one additional N atom incorporated in an amorphous W36Si14N50 matrix, results from individual cells averaged | DFT (r2SCAN) (remark: not checked against measurements; an unconverged hop may be higher; one hop may have a higher saddle; leaves out a cell with no converged saddle; exchange with the host's own atoms wasn't searched, and may be easier; a learned potential made the glass) | zero-point shift in the permeation activation energy relative to N2(g) 0.01 eV | zero-point correction to the activation energy of diffusion -0.02 eV